Calculated properties

r2SCAN+rVV10 run on clean GaSb(110) surface, reaction CBr4(g) → CBr3* + Br* (dissociative adsorption; CBr3 goes to the Sb atom and Br to the Ga atom) at two bonded surface atoms (bare Ga and bare Sb), 1.58 nm² simulation cell finished: product-state bond length of the newly formed C–Sb bond = 2.24 Å, product-state bond length of the newly formed Br–Ga bond = 2.35 Å